DFT results

According to LDA, monoclinic Cu4SiGeS4Te2 (Cm) (remark: doubtful: it includes the strain energy of another functional's geometry) has a formation energy from the elements of -0.33 eV atom⁻¹. According to PET-OMAD-S (machine-learned potential), cubic ordered Na2Se0.75S0.25 (Pm-3m) has a formation energy from the elements of -1.04 eV atom⁻¹. According to MACE-MPA-0 (machine-learned potential), tetragonal Ga2AgLiSe4 (I-4) has a formation energy from the elements of -0.70 eV atom⁻¹. According to HSE06, hexagonal In3Co2Ti3 (P-62m) has a formation energy from the elements of -0.16 eV atom⁻¹.